Calculated properties

gas-phase abstraction pathway from Pt(CH₃)₂(CO)₂ + O to Pt(CH₂)(CH₃)(CO)₂ + OH by PW6B95-D3(BJ)//ωB97X-D3(BJ) (remark: the same calculation in ωB97M-V missed its lab check on activation energies) -> activation enthalpy at 298 K (from separated reactants, triplet path) -3.6 kJ/mol
Cl on O's site in amorphous Ga-Zn oxide (Ga:Zn = 1:5), at an O site originally bonded to Zn at 1.82 Å, Zn at 2.05 Å, Zn at 2.12 Å, Zn at 2.18 Å, Fermi level at the conduction band minimum, against ½Cl2 and ½O2 by DFT-HSE06 (remark: a learned potential made the glass; not checked against measurements; one site in one model; includes a lasting rearrangement of the glass) -> formation energy (charge +1) 0.40 eV